gaseous W(CO)4(py), name: tetracarbonyl(pyridine)tungsten
functional: ωB97M-V//ωB97X-D3(BJ)
proportion of W 5d character in the vertically ionised molecular orbital: 57 %
proportion of O 2p character in the vertically ionised molecular orbital: 22 %
proportion of C 2p character in the vertically ionised molecular orbital: 16 %
hole-orbital RMS radius (vertical ionisation): 1.9 Å